Q: What does r²SCAN+rVV10 give for a surface Ir atom (bonded to 9 Ir, and to Br of the adsorbate; level with the adsorbate-free surface's top heavy atom; one of 3 alike) beside reacted HBr (split into Br (on Ir) and H (on Ir)) on bare Ir(111) slab (adsorbed at a surface density of 0.98 × 10¹⁴ per cm²) (remark: other products may be lower)?
A: The lower end of the Ir–Ir bond-length range is 2.64 Å, the d_max(Ir–Ir) is 2.81 Å and the Ir–Br bond length to the adsorbate is 2.60 Å.